| Formula | Symmetry | System | Theory | Remark | Result |
|---|---|---|---|---|---|
| N_O defect in a-In-Ga-O (In/Ga = 1/1) | - | at an O site originally bonded to Ga at 1.89 Å, Ga at 1.92 Å, In at 2.16 Å, Ga at 2.20 Å, Fermi level at the conduction band minimum, against ½N2 and ½O2 | DD-PBE0 | a learned potential made the glass; not checked against measurements, and a related check on crystals missed; one site in one model | formation energy of the defect in the -1 charge state 3.49 eV |
| clean (0001) facet of Ru | - | reaction HfCp(NMe2)3 → C11H22HfN3* + H* (by C-H scission; HfCp(NMe2)3 = (cyclopentadienyl)tris(dimethylamido)hafnium) at a full inhibitor layer of butylamine (bound by BuNH2 → C4H10N* + ½ H2; 2.5 per nm²), less one molecule per cell,, 1.57 nm² cell | r²SCAN+rVV10 | not checked against measurements; an unconfirmed saddle | TS energy relative to separated reactants -1.26 eV; E<sub>TS</sub> − E<sub>IS</sub>, with the adsorbed state as initial state (IS) 0.72 eV; ΔE<sub>TS</sub>, inhibited minus uninhibited surface, each at its best site 1.79 eV |
| α-cristobalite SiO<sub>2</sub>(101) with a single-silanol density of 4.9 nm⁻² | - | band of the O-H stretch of weakly hydrogen-bonded OH bonded to Si (2 modes per cell) at the reacting site after the step O-H* + Si(nPr)(OMe)3 → O-Si(nPr)(OMe)2* + MeOH, 1.6 nm² cell | r²SCAN+rVV10 | not checked against measurements; the product may have lower forms | I<sub>IR</sub> per cell (E ⊥ surface) 8.8 km/mol |
| hafnium orthosilicate (HfSiO<sub>4</sub>) | I4<sub>1</sub>/amd | O monovacancy, charge +2 | r2SCAN | - | Si Bader charge (one atom, 5.2 Å from the defect center) 3.19 e |
| wurtzite ZnO containing 33.3 at.% magnesium relative to total cations | - | (0001) film at 0% biaxial strain, one quasi-random Zn32Mg16O48 cell, single domain | LDA | the same calculation in r2SCAN+rVV10 missed its lab check | effective d<sub>33</sub> of a film clamped by its substrate, along the film normal 7.02 pm/V |
| GaMe3 adsorbed on bare bixbyite Y2O3(111) | - | coverage 0.52 per nm², intact | RPBE-D3//r²SCAN+rVV10 | not checked against measurements | E<sub>ads</sub> (negative for stable adsorption) -1.71 eV |
| Al4/Cu(100) | - | lowest form found, unreacted with the surface | RPBE | the same calculation in r2SCAN+rVV10 missed its lab check; a larger cell may hold a lower, longer shape | energy gain per atom on clustering of isolated adatoms (positive if clustering is favorable) 0.23 eV; adatom detachment energy (one atom, final state an isolated adatom) 0.49 eV; formation energy per atom relative to the bulk metal -0.11 eV; binding energy per atom relative to free atoms (positive = bound) 3.27 eV; dissociation energy into adsorbed 2-atom and 2-atom clusters 0.62 eV |
| amorphous HfO2 with 6.7 F per nm² | - | etch step *HfF5 + *O + HF(g) + HF(g) → *HfF5-F + *O-H + HF(g) (HF splitting its H-F bond over HfF5 and O, with a second HF as the proton's relay), at a site where one Hf atom starts bonded to F at 1.89, F at 2.06, F at 2.09, F at 2.15, F at 2.16, O at 1.96 Å, 1.19 nm² cell | HSE06-D3(BJ)//r²SCAN+rVV10 | not checked against measurements; a better way to the gas may need less; one patch of a glass that a learned potential made; one site of one small amorphous model; the surface is metastable, as it has a lower form | desorption energy (E<sub>des</sub>) of the gas-phase product 0.91 eV |
| an extra Ag atom in amorphous Ti38B25N37 | - | relaxed from the largest voids, mean over sites | r2SCAN | a learned potential made the glass | net Bader charge on Ag at the saddle point of the lowest-barrier jump -0.14 e; Bader volume of Ag at the saddle point of the lowest-barrier hop 18.1 Å3; Ag magnetic moment at the saddle point of the easiest hop 0.0 μB; distance between Ag and the closest neighboring atom at the saddle point of the lowest-barrier jump 2.20 Å |
| V_O near the Al<sub>2</sub>O<sub>3</sub>/Al<sub>0.25</sub>Ga<sub>0.75</sub>N(0001) interface | - | 0.8 Å into the amorphous Al2O3 from interface 1, the Ga face, (0001), of Al0.25Ga0.75N against Al2O3, at a site bonded to 2 Al + 1 Ga | r2SCAN | one site in one model; shallow levels aren't counted; a nearby site is lower; a lower state of another sort isn't counted; a lower structure may be missing | most stable defect charge state with the Fermi energy at the valence-band maximum of Al<sub>0.25</sub>Ga<sub>0.75</sub>N 2 e; lowest-energy charge state with the Fermi level at the Al<sub>0.25</sub>Ga<sub>0.75</sub>N CBM 0.00 e |
| non-crystalline In–Ga–Zn oxide with [In]:[Ga]:[Zn] = 2:2:1 | - | O atom (bonded to 3 In and 1 Zn at 2.04 to 2.37 Å), defect-free, quenched sample 6 | r²SCAN with semicore states | such values missed their lab check; a learned potential made the glass | ¹⁷O quadrupole coupling constant (C_Q) -5.03 MHz |
| the gas-phase dissociation SnH(NMe2)⁺ → SnH⁺ + NMe2 | - | - | ωB97M-V//ωB97X-D3(BJ) | not checked against measurements | 0 K dissociation energy 2.19 eV |
| β-Si<sub>3</sub>N<sub>4</sub>(0001) bearing 6.0 NH<sub>2</sub> groups and 6.0 NH groups per nm² | - | reaction N-Hf(NEtMe)3* + NH3 → N-Hf(NH2)(NEtMe)2* + HNEtMe (co-reactant's ligand exchange; following N-H* + Hf(NEtMe)4 → N-Hf(NEtMe)3* + HNEtMe; the grafted Hf is bonded to one NH and one NH2 of the surface), 1.50 nm² cell | r²SCAN+rVV10 | this method missed its lab check on barriers | surface reaction barrier from the adsorbed reactant, E<sub>act</sub> 0.97 eV; transition state energy with respect to the isolated reactants 0.26 eV; ΔE‡_rev (adsorbed products) 0.30 eV |
| dissociation of adsorbed SiBr<sub>2</sub>Cl into SiBrCl* and Br* on Si-terminated TaSi<sub>2</sub>(10-12) | - | - | harmonic transition-state theory on r²SCAN+rVV10//rev-vdW-DF2 | the same calculation in rev-vdW-DF2 missed its lab check on barriers | log10 of the forward rate constant in s⁻¹ at 200 °C 10.7; log10 of the forward rate constant in s⁻¹ at 300 °C 11.1; log10 of the forward rate constant in s⁻¹ at 400 °C 11.3; log₁₀(k_−1/s⁻¹), reverse step, per site with θ = 1 for each reacting adsorbate, T = 300 °C 7.2 |
| scandium-doped TiO<sub>2</sub> in the rutile phase (3 Sc replacing Ti, 1 Sc interstitial, 16-f.u. cell) | - | lowest arrangement found, stress-free, space group P1, the ideal rutile cell's axes a ≤ b | PBEsol | the same calculation in PBEsol on the r2SCAN+rVV10 structure missed its lab check; the rutile cell can't hold a distortion that may lower it | ion-clamped dielectric constant in the a direction 5.85; high-frequency relative permittivity ε<sub>∞</sub> in the b direction 5.74; ε<sub>∞</sub> (E ∥ c) 6.89 |
| wurtzite AlN containing 33.3 at.% lutetium relative to total cations | - | (0001) film at +1% biaxial strain, one quasi-random Al32Lu16N48 cell | r²SCAN+rVV10 | - | cell volume normalised by the number of cation sites 24.47 Å3; unit-cell c/a ratio 1.511; mean internal coordinate u 0.3976; average in-plane stress (positive = tensile, negative = compressive) 2.7 GPa |
| Rh | Fm-3m | under a constant hydrostatic pressure of 4 GPa, in shear on (111) along [11-2], other stresses relaxed, stress and strain counted from the hydrostatic state | r2SCAN | - | shear stress (true) at 1.4% applied shear strain 2.08 GPa; shear stress (true) at 3.5% applied shear strain 4.98 GPa; shear stress (true) at 7% applied shear strain 9.07 GPa; shear stress (true) at 10.5% applied shear strain 11.9 GPa; shear stress (true) at 12.2% applied shear strain 12.7 GPa; shear stress (true) at 14% applied shear strain 13.0 GPa |
| RP Ba<sub>3</sub>Sn<sub>2</sub>O<sub>7</sub> | - | stress-free, space group I4/mmm, the ideal Ruddlesden-Popper cell's axes a ≤ b | LDA | this method missed its lab check | lattice constant a 4.100 Å; lattice parameter b 4.100 Å; unit-cell dimension c 21.212 Å; V/Z 178.29 Å3 |
| hydroxylated (-111) face of monoclinic-phase ZrO<sub>2</sub> bearing 4.5 bridging OH groups per square nanometer | - | C atom (in C9H24HfN3; bonded to 3 H and N; one of 3 alike) of the adsorbed product of the step O-H* + Hf(NEtMe)4 → O-Hf(NEtMe)3* + HNEtMe, coverage 0.75 per nm² | HSE06 ΔSCF on r²SCAN+rVV10 geometries | its lab check passed, but had no case like this; the product may have lower forms | C 1s XPS binding energy referred to the vacuum level of the surface before adsorption and calibrated to a single measured peak 290.30 eV |
| CH<sub>2</sub> on a Si(100)-(2×1) slab whose dimer atoms each carry one H | - | coverage 0.85 per nm², intact | HSE06-D3//r²SCAN+rVV10 | not checked against measurements; at best metastable, as a reacted form is lower in r2SCAN+rVV10; a bond of the surface opens | E<sub>ads</sub> (negative for stable adsorption) -1.68 eV |
| atomic H adsorbed on TiN(111), with a full layer of O in the places of the next N, and H on one O in three | - | coverage 1.08 per nm² | RPBE | an idealized termination; at best metastable, as a reacted form is lower in r2SCAN+rVV10 | shortest H-O bond length between adsorbate and surface 0.97 Å |
| H-covered Si(001)-2×1, with its top layer of Ge | - | reaction H* + H* → H2(g) (recombinative desorption; both atoms leave one Ge atom) with both atoms from the first of two neighbouring top atoms that aren't dimerised (GeH-H and GeH-H), 2.36 nm² cell | r²SCAN+rVV10 | this method missed its lab check on barriers | activation energy E<sub>a</sub> 1.67 eV; ΔE‡_rev (adsorbed products) 0.51 eV |
| non-crystalline Ga-Zn oxide of metal composition Ga:Zn = 5:1 | - | O atom (bonded to 3 Ga; 2.81 Å from the defect) at interstitial H (charge -1; as H on metal; nearest metals Ga at 1.6 Å, Ga at 2.1 Å, Ga at 3.0 Å, Ga at 3.1 Å and Zn at 3.3 Å) | r2SCAN | such values missed their lab check; a learned potential made the glass; usually not the lowest form at this charge; includes a lasting rearrangement of the glass | ¹⁷O quadrupole coupling constant (C_Q) 5.18 MHz; electric field gradient asymmetry parameter 0.23 |
| gas-phase dissociative ionization e⁻ + Ru(chd)(CO) → Ru(chd) + CO⁺ + 2 e⁻ | - | chd: 1,3-cyclohexadiene | PBE0-D3(BJ)//ωB97X-D3(BJ) | not checked against measurements | E<sub>th</sub> (thermochemical, 0 K) 16.45 eV |